DFT results

r2SCAN gives chlorine trapped by the aluminum vacancy in tetragonal CuAl$_2$ (space group I4/mcm) (4 Al and 2 Cu around the chlorine atom) a nearest Cl–Al separation of 2.38 Å, a nearest Cl–Cu separation of 2.85 Å and a Cl–vacancy distance (vacancy on the nearest ideal Al site) of 1.31 Å.
r2SCAN gives diffusion of interstitial Cl in tetragonal Ru$_2$Al$_3$ (space group I4/mmm) (rate-limiting transition state for 3D diffusion, Cl with 4 Al and 2 Ru neighbors) a nearest Cl–Al separation of 2.10 Å, a nearest Cl–Ru separation of 2.12 Å, a d(Cl–nearest ideal Al site) of 1.65 Å and a jump length of Cl of 1.72 Å.
r2SCAN predicts that Cl in an interstitial position (Cl$_{i}$) in cubic Al$_3$Sc (space group Pm$\bar{3}$m) (other low-energy Cl position, 3 Al + 1 Sc coordination, distance to nearest ideal Al site 1.67 Å) has a nearest Cl–Al separation of 2.23 Å and a nearest Cl–Sc separation of 2.45 Å.